crystal & space group & case & functional & remark & result \\
\hline
wurtzite BeO & - & Co interstitial defect (Co$_{\mathrm{i}}$) & r2SCAN & a lower state may be missing & m$_{loc}$(Co), q = +1, PAW-sphere projection 1.81 μB; m$_{loc}$(Co), q = 0, PAW-sphere projection 0.93 μB; m$_{loc}$(Co), q = -2, PAW-sphere projection 0.41 μB \\
Ta3N5 & Cmcm & interstitial Co & r2SCAN & a lower state may be missing & m$_{loc}$(Co), q = 0, PAW-sphere projection 1.26 μB \\
YAl3N4 & Cm & interstitial Co, an ordered alloy & r2SCAN & a lower state may be missing & m$_{loc}$(Co), q = +1, PAW-sphere projection 1.81 μB; m$_{loc}$(Co), q = 0, PAW-sphere projection 1.02 μB \\